Simulation summary

Crystal  Space group  Case  Method  Incompressibility [GPa]
AlLiPdSc  F$\bar{4}$3m  in the unit cell of ScNiLiAl  DFT (PBEsol)  141
Cd$_2$HgMgTe$_4$  R3m  -  MACE-MPA-0+D3(BJ) (machine-learned potential)  38